Calculated properties

- adsorbed NH₂ on Ru(0001) with preadsorbed Cl at 5.9 atoms/nm², simulation cell of 1.02 nm² in the surface plane: rev-vdW-DF2 d(N_ads–Ru_surf), shortest 2.06 Å, intra-adsorbate N–H bond length 1.02 Å